Simulation summary

* Al (#225), interstitial O paired with Cu substituting for Al, 108-site supercell: r2SCAN meta-GGA (remark: not checked against measurements; may not be converged with the k-mesh) binding energy of the lowest-energy configuration found (positive = attractive) 0.029 eV